Relaxed structures from a DFT study of Cd on Mg's site in MgZn7Se8 (F-43m)

They can include metastable forms and reference structures, such as a clean host or a free molecule. Learned potentials proposed many of the starting structures, and made any amorphous part.

A periodic cell (CdMg3Se32Zn28), relaxed in r2SCAN with forces of up to 0.21 eV/Å left:
64
Lattice="0 11.4043 0 -11.4043 0 0 0 0 11.4043" pbc="T T T"
Zn -2.876 2.873 0.001
Zn 0.001 5.699 -0.001
Zn -8.53 8.527 0.002
Cd -0.006 11.399 0.005
Se -4.278 1.43 1.424
Se -1.427 4.28 1.423
Se -9.972 7.124 1.425
Se -7.122 9.977 1.423
Se -9.884 1.524 1.511
Se -7.145 4.256 1.46
Se -4.251 7.151 1.467
Se -1.522 9.882 1.522
Zn -2.881 0.003 2.877
Zn -5.701 2.856 2.852
Zn -0.011 2.869 2.874
Zn -8.548 5.696 2.851
Zn -2.855 5.696 2.854
Zn -11.395 8.527 2.876
Zn -5.707 8.545 2.853
Zn -8.532 11.401 2.868
Se -7.149 1.469 4.247
Se -9.937 4.252 4.249
Se -1.428 1.426 4.278
Se -4.275 4.277 4.276
Se -7.124 7.123 4.273
Se -1.466 7.15 4.251
Se -4.256 9.934 4.254
Se -9.97 9.978 4.276
Mg -5.699 0.005 5.699
Zn -8.549 2.852 5.7
Zn -2.852 2.855 5.701
Mg -11.399 5.705 5.699
Zn -5.7 5.699 5.7
Zn -8.542 8.549 5.697
Zn -2.854 8.546 5.704
Zn 0.001 11.4 5.7
Se -9.971 1.427 7.118
Se -4.247 1.468 7.148
Se -7.121 4.277 7.119
Se -1.458 4.253 7.146
Se -4.273 7.124 7.123
Se -9.929 7.153 7.147
Se -7.144 9.939 7.145
Se -1.423 9.975 7.121
Zn -8.527 0.002 8.527
Zn -5.703 2.85 8.547
Zn -11.392 2.871 8.528
Zn -8.545 5.697 8.545
Zn -2.85 5.696 8.544
Zn -5.697 8.547 8.544
Zn 0 8.526 8.53
Zn -2.871 11.395 8.529
Se -1.513 1.52 9.881
Se -4.253 4.255 9.931
Se -7.148 7.153 9.93
Se -9.883 9.891 9.884
Se -7.12 1.428 9.972
Se -9.971 4.284 9.971
Se -1.425 7.123 9.971
Se -4.276 9.976 9.972
Zn -8.527 2.875 11.393
Mg -5.698 5.706 11.4
Zn -2.873 8.526 11.395
Zn -5.701 11.401 11.402

A periodic cell (CdMg3Se32Zn28, charge +2), relaxed in r2SCAN with forces of up to 0.15 eV/Å left:
64
Lattice="0 11.4043 0 -11.4043 0 0 0 0 11.4043" pbc="T T T"
Zn -11.31 5.699 0.005
Zn -2.961 8.471 0.021
Cd -0.691 11.39 0.005
Zn -8.415 8.588 0.173
Se -9.64 0.883 0.869
Se -4.247 1.452 1.45
Se -7.228 4.184 1.448
Se -1.416 4.286 1.371
Se -9.956 7.161 1.427
Se -4.279 7.055 1.479
Se -6.884 9.919 1.486
Se -1.651 9.754 1.65
Zn -8.547 5.716 2.823
Zn -8.416 11.233 2.816
Zn -5.719 2.852 2.85
Zn -2.851 5.672 2.869
Zn -11.375 8.489 2.915
Zn -2.961 11.385 2.931
Zn -5.603 8.452 2.952
Zn -0.318 3.105 3.116
Se -7.23 1.454 4.176
Se -9.925 4.217 4.211
Se -9.955 9.976 4.242
Se -1.423 1.369 4.295
Se -4.29 4.267 4.264
Se -7.144 7.106 4.298
Se -1.465 7.13 4.273
Se -4.278 9.925 4.348
Mg -5.813 0.002 5.698
Zn -8.548 2.823 5.713
Zn -2.858 2.87 5.684
Mg -11.361 5.702 5.701
Zn -5.692 5.702 5.702
Zn -2.851 8.534 5.731
Zn -8.547 8.582 5.688
Zn -11.31 11.398 5.703
Se -4.28 1.476 7.059
Se -7.146 4.303 7.1
Se -1.462 4.272 7.132
Se -4.291 7.14 7.137
Se -1.416 10.032 7.117
Se -9.956 1.431 7.153
Se -9.924 7.191 7.186
Se -7.228 9.956 7.22
Zn -0.319 8.284 8.295
Zn -5.604 2.956 8.448
Zn -2.96 0.02 8.481
Zn -11.375 2.908 8.495
Zn -2.857 5.721 8.533
Zn -8.406 0.179 8.582
Zn -8.55 5.689 8.581
Zn -5.721 8.553 8.553
Se -1.636 1.638 9.765
Se -6.88 1.495 9.91
Se -4.279 4.345 9.927
Se -7.232 7.227 9.95
Se -9.957 4.249 9.973
Se -1.423 7.109 10.035
Se -4.246 9.953 9.952
Se -9.638 10.536 10.522
Zn -8.407 2.822 11.227
Zn -5.593 0.003 11.4
Zn -2.959 2.922 11.383
Mg -5.814 5.705 11.4

A periodic cell (CdMg7Se64Zn56), relaxed in r2SCAN:
128
Lattice="-11.4043 0 11.4043 0 11.4043 11.4043 -11.4043 11.4043 0" pbc="T T T"
Zn -2.864 2.863 0.003
Mg -5.702 5.701 0.001
Zn -8.542 8.544 0.005
Zn -2.862 0.004 2.861
Zn -5.705 2.853 2.851
Zn -0.008 2.865 2.861
Zn -8.552 5.702 2.851
Zn -11.399 8.543 2.862
Zn -8.542 11.401 2.863
Se -4.276 4.276 4.275
Se -7.128 7.129 4.275
Se -9.978 9.978 4.277
Se -12.832 12.83 4.276
Mg -5.702 -0.001 5.702
Zn -8.552 2.853 5.699
Zn -2.853 2.854 5.704
Mg -11.402 5.7 5.702
Zn -5.703 5.704 5.702
Mg -0.001 5.7 5.702
Zn -14.256 8.553 5.703
Zn -8.553 8.556 5.703
Zn -11.406 11.406 5.703
Mg -5.702 11.402 5.701
Zn -8.553 14.257 5.702
Se -7.128 4.276 7.128
Se -4.276 7.128 7.128
Se -12.832 9.977 7.128
Se -9.979 12.83 7.128
Se -9.946 7.162 7.159
Se -7.162 9.946 7.161
Se -15.648 12.863 7.16
Se -12.864 15.646 7.161
Zn -8.544 0.006 8.543
Zn -11.398 2.864 8.541
Zn -0.005 8.543 8.542
Zn -2.864 11.399 8.539
Zn -5.7 2.853 8.552
Zn -14.256 5.705 8.551
Zn -8.553 5.707 8.552
Zn -2.851 5.702 8.552
Zn -17.106 8.554 8.552
Zn -11.405 8.555 8.552
Zn -5.704 8.555 8.552
Zn -14.256 11.407 8.553
Zn -8.554 11.406 8.552
Zn -11.406 14.257 8.553
Zn -5.704 14.257 8.551
Se -7.159 7.161 9.946
Se -9.945 9.945 9.944
Se -12.862 12.862 9.946
Se -15.646 15.647 9.944
Se -9.977 4.277 9.977
Se -12.831 7.128 9.977
Se -15.68 9.977 9.977
Se -4.277 9.977 9.978
Se -18.531 12.831 9.977
Se -7.128 12.83 9.978
Se -9.978 15.679 9.977
Se -12.831 18.53 9.977
Cd -11.407 0.007 11.404
Zn -8.543 2.864 11.398
Zn -11.405 5.705 11.404
Mg -5.702 5.7 11.402
Zn -2.863 8.543 11.398
Zn -14.256 8.556 11.404
Zn -8.554 8.555 11.403
Zn -17.106 11.406 11.404
Mg -11.404 11.402 11.404
Zn -5.704 11.405 11.404
Zn -14.255 14.256 11.403
Zn -8.554 14.257 11.404
Zn -11.405 17.106 11.404
Se -12.832 4.277 12.83
Se -9.978 7.128 12.83
Se -18.531 9.978 12.831
Se -7.129 9.976 12.831
Se -15.68 12.83 12.83
Se -4.277 12.829 12.831
Se -12.831 15.679 12.831
Se -9.977 18.53 12.831
Se -15.648 7.162 12.861
Se -12.864 9.945 12.863
Se -21.304 12.908 12.91
Se -9.945 12.862 12.861
Se -7.162 15.647 12.863
Se -18.561 15.652 12.866
Se -15.653 18.559 12.865
Se -12.906 21.303 12.906
Zn -14.257 5.707 14.255
Zn -8.553 5.704 14.255
Zn -17.105 8.555 14.255
Zn -11.405 8.555 14.255
Zn -5.704 8.552 14.255
Zn -14.255 11.406 14.254
Zn -8.554 11.406 14.255
Zn -17.106 14.258 14.256
Zn -11.404 14.256 14.254
Zn -14.256 17.107 14.256
Se -12.862 7.16 15.647
Se -15.646 9.946 15.646
Se -7.16 12.862 15.647
Se -9.944 15.647 15.646
Se -9.977 9.977 15.679
Se -12.83 12.83 15.68
Se -18.558 12.867 15.654
Se -21.347 15.653 15.651
Se -15.68 15.68 15.68
Se -18.533 18.53 15.68
Se -12.864 18.559 15.654
Se -15.653 21.346 15.652
Zn -14.255 8.554 17.104
Zn -8.553 8.553 17.105
Zn -11.404 11.405 17.105
Zn -14.256 14.258 17.105
Zn -17.107 17.107 17.106
Se -12.83 9.976 18.53
Se -9.977 12.83 18.531
Se -18.533 15.679 18.532
Se -15.681 18.531 18.532
Se -15.654 12.866 18.557
Se -12.867 15.653 18.559
Se -21.347 18.559 18.559
Se -18.562 21.346 18.561
Zn -19.957 17.107 19.956
Se -12.911 12.908 21.301
Se -15.653 15.653 21.345
Se -18.559 18.559 21.347
Se -21.308 21.305 21.308

A periodic cell (CdMg3Se32Zn28), relaxed in HSE06:
64
Lattice="0 11.4043 0 -11.4043 0 0 0 0 11.4043" pbc="T T T"
Zn -2.861 2.859 0.001
Zn 0.001 5.699 -0.001
Zn -8.543 8.541 0.001
Cd -0.005 11.398 0.004
Se -4.274 1.426 1.422
Se -1.425 4.277 1.422
Se -9.975 7.127 1.422
Se -7.125 9.977 1.422
Se -9.903 1.5 1.492
Se -7.148 4.254 1.452
Se -4.25 7.152 1.458
Se -1.5 9.901 1.5
Zn -5.7 2.852 2.848
Zn -8.551 5.699 2.848
Zn -2.865 0.001 2.862
Zn -0.005 2.858 2.86
Zn -2.852 5.698 2.851
Zn -11.398 8.539 2.862
Zn -5.705 8.55 2.851
Zn -8.543 11.399 2.858
Se -7.152 1.46 4.245
Se -9.943 4.249 4.246
Se -1.458 7.152 4.249
Se -4.251 9.942 4.249
Se -1.424 1.425 4.274
Se -4.273 4.275 4.273
Se -7.126 7.126 4.272
Se -9.974 9.978 4.273
Mg -5.698 0.004 5.696
Zn -8.552 2.849 5.7
Zn -2.849 2.851 5.7
Mg -11.397 5.705 5.697
Zn -5.701 5.699 5.7
Zn -2.851 8.55 5.703
Zn -8.548 8.552 5.699
Zn 0.001 11.401 5.7
Se -9.974 1.426 7.122
Se -7.125 4.276 7.123
Se -1.452 4.253 7.147
Se -4.273 7.127 7.124
Se -7.147 9.948 7.147
Se -1.423 9.977 7.123
Se -4.247 1.459 7.151
Se -9.94 7.155 7.15
Zn -8.54 0.002 8.539
Zn -11.396 2.86 8.539
Zn -8.55 5.699 8.55
Zn -2.848 5.7 8.549
Zn -0.001 8.54 8.542
Zn -5.699 8.552 8.549
Zn -2.859 11.398 8.541
Zn -5.703 2.849 8.55
Se -1.493 1.499 9.902
Se -4.247 4.25 9.941
Se -7.151 7.155 9.94
Se -9.904 9.909 9.903
Se -7.123 1.426 9.973
Se -9.974 4.279 9.973
Se -1.423 7.127 9.974
Se -4.273 9.978 9.974
Zn -8.54 2.861 11.396
Mg -5.697 5.705 11.397
Zn -2.862 8.538 11.398
Zn -5.701 11.401 11.403

A periodic cell (CdMg3Se32Zn28, charge +2), relaxed in HSE06:
64
Lattice="0 11.4043 0 -11.4043 0 0 0 0 11.4043" pbc="T T T"
Zn -11.315 5.7 0.003
Zn -2.957 8.474 0.013
Cd -0.687 11.391 0.006
Zn -8.416 8.587 0.171
Se -9.644 0.863 0.849
Se -4.249 1.449 1.446
Se -7.222 4.184 1.45
Se -1.419 4.294 1.37
Se -9.956 7.159 1.428
Se -4.282 7.056 1.466
Se -6.887 9.916 1.488
Se -1.645 9.767 1.637
Zn -8.546 5.712 2.826
Zn -8.416 11.234 2.817
Zn -5.71 2.851 2.851
Zn -2.851 5.681 2.862
Zn -11.38 8.491 2.913
Zn -2.957 11.391 2.928
Zn -5.601 8.45 2.954
Zn -0.327 3.113 3.122
Se -7.227 1.455 4.177
Se -9.928 4.22 4.214
Se -9.955 9.976 4.245
Se -1.425 1.366 4.299
Se -4.28 4.267 4.267
Se -7.147 7.105 4.299
Se -1.462 7.126 4.277
Se -4.282 9.937 4.347
Mg -5.818 0.003 5.698
Zn -8.548 2.829 5.711
Zn -2.852 2.861 5.691
Mg -11.355 5.702 5.7
Zn -5.692 5.702 5.702
Zn -2.851 8.542 5.721
Zn -8.546 8.578 5.692
Zn -11.315 11.4 5.704
Se -4.282 1.463 7.06
Se -7.146 4.301 7.102
Se -1.457 4.276 7.127
Se -4.28 7.137 7.137
Se -1.419 10.033 7.109
Se -9.957 1.433 7.152
Se -9.929 7.188 7.183
Se -7.222 9.954 7.22
Zn -0.327 8.281 8.289
Zn -5.602 2.955 8.449
Zn -2.954 0.013 8.48
Zn -11.38 2.906 8.497
Zn -2.852 5.713 8.543
Zn -8.411 0.175 8.577
Zn -8.549 5.693 8.575
Zn -5.711 8.553 8.553
Se -1.632 1.625 9.778
Se -6.887 1.492 9.911
Se -4.282 4.344 9.94
Se -7.228 7.226 9.949
Se -9.957 4.251 9.971
Se -1.424 7.105 10.037
Se -4.249 9.957 9.955
Se -9.642 10.556 10.542
Zn -8.411 2.826 11.23
Zn -5.603 0.001 11.403
Zn -2.953 2.923 11.39
Mg -5.818 5.705 11.4

A periodic cell (CdMg3Se32Zn28, charge +2), relaxed in DD-RSH-CAM:
64
Lattice="0 11.4043 0 -11.4043 0 0 0 0 11.4043" pbc="T T T"
Zn -11.313 5.7 0.003
Zn -2.963 8.467 0.016
Cd -0.71 11.392 0.005
Zn -8.418 8.586 0.171
Se -9.664 0.858 0.845
Se -4.245 1.449 1.447
Se -7.217 4.188 1.445
Se -1.412 4.288 1.365
Se -9.956 7.16 1.428
Se -4.293 7.041 1.462
Se -6.884 9.918 1.487
Se -1.652 9.763 1.641
Zn -8.545 5.712 2.826
Zn -8.418 11.234 2.817
Zn -5.709 2.852 2.851
Zn -2.845 5.679 2.859
Zn -11.382 8.489 2.914
Zn -2.962 11.389 2.936
Zn -5.598 8.447 2.957
Zn -0.306 3.096 3.105
Se -7.223 1.451 4.182
Se -9.93 4.226 4.221
Se -9.956 9.975 4.244
Se -1.419 1.361 4.294
Se -4.277 4.266 4.267
Se -7.148 7.103 4.3
Se -1.455 7.118 4.286
Se -4.292 9.942 4.362
Mg -5.825 0.003 5.697
Zn -8.547 2.83 5.71
Zn -2.846 2.858 5.688
Mg -11.351 5.703 5.699
Zn -5.689 5.702 5.702
Zn -2.845 8.545 5.724
Zn -8.545 8.578 5.692
Zn -11.313 11.4 5.703
Se -4.293 1.458 7.045
Se -7.147 4.302 7.102
Se -1.449 4.285 7.119
Se -4.277 7.137 7.138
Se -1.413 10.038 7.115
Se -9.958 1.432 7.154
Se -9.93 7.181 7.176
Se -7.217 9.959 7.216
Zn -0.306 8.298 8.307
Zn -5.598 2.958 8.446
Zn -2.959 0.015 8.472
Zn -11.382 2.908 8.495
Zn -2.846 5.716 8.546
Zn -8.412 0.175 8.577
Zn -8.547 5.693 8.574
Zn -5.709 8.553 8.552
Se -1.639 1.629 9.774
Se -6.883 1.491 9.913
Se -4.293 4.359 9.945
Se -9.958 4.249 9.972
Se -1.418 7.11 10.043
Se -7.224 7.222 9.953
Se -4.245 9.956 9.955
Se -9.663 10.56 10.546
Zn -8.413 2.826 11.229
Zn -5.6 0.001 11.402
Zn -2.958 2.931 11.388
Mg -5.825 5.706 11.4

A periodic cell (CdMg3Se32Zn28), relaxed in DD-RSH-CAM:
64
Lattice="0 11.4043 0 -11.4043 0 0 0 0 11.4043" pbc="T T T"
Zn -2.863 2.861 0.001
Zn -8.541 8.539 0.001
Cd -0.004 11.399 0.003
Se -4.275 1.426 1.423
Se -7.14 4.262 1.446
Se -1.425 4.276 1.423
Se -9.975 7.126 1.423
Se -7.125 9.977 1.423
Se -9.905 1.498 1.49
Se -4.257 7.145 1.452
Se -1.499 9.903 1.498
Zn -5.701 2.852 2.848
Zn -8.551 5.699 2.848
Zn -2.866 0.001 2.864
Zn -0.005 2.86 2.861
Zn -2.851 5.698 2.851
Zn -11.398 8.537 2.864
Zn -5.705 8.55 2.851
Zn -8.541 11.4 2.859
Se -1.424 1.425 4.274
Se -7.144 1.454 4.253
Se -9.949 4.257 4.253
Se -4.273 4.275 4.273
Se -7.126 7.126 4.273
Se -1.452 7.144 4.256
Se -4.258 9.948 4.257
Se -9.974 9.978 4.273
Mg -5.697 0.005 5.696
Zn -8.552 2.85 5.7
Zn -2.848 2.852 5.701
Mg -11.397 5.705 5.696
Zn -5.701 5.699 5.7
Zn -2.851 8.55 5.703
Zn -8.548 8.553 5.699
Zn 0.001 11.401 5.7
Se -9.974 1.425 7.122
Se -4.254 1.453 7.144
Se -7.126 4.275 7.124
Se -1.446 4.261 7.139
Se -9.946 7.147 7.143
Se -4.273 7.126 7.125
Se -7.139 9.954 7.139
Se -1.424 9.976 7.124
Zn -8.538 0.002 8.537
Zn -11.396 2.862 8.537
Zn -8.55 5.699 8.549
Zn -2.848 5.699 8.549
Zn -0.001 8.538 8.54
Zn -5.699 8.552 8.548
Zn -2.861 11.398 8.54
Zn -5.702 2.849 8.55
Se -1.492 1.498 9.903
Se -4.255 4.257 9.947
Se -7.144 7.147 9.946
Se -9.905 9.91 9.904
Se -7.123 1.426 9.974
Se -9.974 4.278 9.973
Se -1.423 7.126 9.974
Se -4.273 9.977 9.974
Zn -8.538 2.864 11.396
Mg -5.697 5.706 11.396
Zn 0.001 5.699 11.403
Zn -2.863 8.537 11.398
Zn -5.701 11.401 11.403
